DFT results

Task: estimate the PET-OMAD-S (machine-learned potential) result for Sc<sub>2</sub>YN<sub>3</sub> (I4/mmm, #139).
Answer: ΔE<sub>f</sub> -1.96 eV/atom

Q: What does PBEsol give for K<sub>4</sub>Li<sub>4</sub>TeS<sub>3</sub> (I4mm, #107)?
A: The birefringence (n<sub>e</sub> − n<sub>o</sub>) is -0.042.

Q: What does PBEsol give for Zr2RuC (P63/mmc) (remark: without LO-TO splitting)?
A: The highest-frequency Γ mode without LO–TO splitting is 535 cm⁻¹.

Task: estimate the PBEsol on HSE06 bands + spin-orbit coupling result for ZnTe (F-43m, #216).
Answer: isotropically averaged electron mobility μ<sub>e</sub> at room temperature 1413 cm²/(V s) and hole mobility μ<sub>h</sub> at room temperature (averaged over directions) 166.2 cm²/(V s)
Measurements on it find an electron mobility of 340 cm²/(V s) (zincblende, 300 K) and a hole mobility of 100 cm²/(V s) (298 K).